Formula; Symmetry; Case; Method; Remark; Result
Pd2PtHf; No. 139; -; DFT-HSE06; doubtful: it includes the strain energy of another functional's geometry; formation enthalpy -1.0 eV/atom
Ru2SrO6; No. 162; Fe-on-Ru substitution, 1/6 substitution; DFT-r2SCAN; -; "net spin magnetic moment per cell 0.000 Bohr magnetons; largest atomic spin magnetic moment 2.263 Bohr magnetons"
PtBa6S5; No. 12; -; DFT-r2SCAN; -; "a 7.862 Å; lattice constant b 13.62 Å; c 7.862 Å"
Al2GaTe3; No. 12; two-dimensional (2D) nanosheet, 1-layer; HSE06+D3(BJ); -; calculated min. direct gap 2.413 eV
Ca3AsP2; No. 189; neutral Ca-on-As antisite defect, periodic cell with 36 atoms; DFT (LDA); doubtful; "net spin magnetic moment per cell 0.000 Bohr magnetons; largest atomic spin magnetic moment 0.000 Bohr magnetons"
Al2SiSe; No. 122; (110) surface plane, 10.1-Å-thick slab; DFT-HSE06; doubtful: it includes the strain energy of another functional's geometry; γ_surf 0.8 J m⁻²
Al2ScN3; No. 119; Si-on-Al substitution, 1/10 substitution; mBJ; doubtful; "net spin magnetic moment per cell 0.468 Bohr magnetons; largest atomic spin magnetic moment 0.055 Bohr magnetons"
TaMg2N3; No. 15; -; DFT-PBEsol; -; average volume per atom 12 A^3/atom
tetragonal ReCsO4; No. 141; (001) surface plane, 14.7-Å-thick slab; WC; -; IP 7.4 eV
Cu3LaP2; No. 12; (100) surface plane, 6.6-Å-thick slab; DFT-HSE06; -; calculated band gap 0.0 eV
Ti2CuAl3; P63/mmc; (10-10) surface, 13.3 Å film; DFT-PBEsol; -; magnetic moment 0.2 Bohr magnetons per atom
Ti4RhAg; -; (110) film, about 8 Å thick, with Au for the outermost Rh; DFT-r2SCAN; -; "DOS within ~0.2 eV of E_F 0.699 states/eV per atom; spin polarisation near the Fermi level 12.49 %; largest atomic spin magnetic moment 1.134 Bohr magnetons"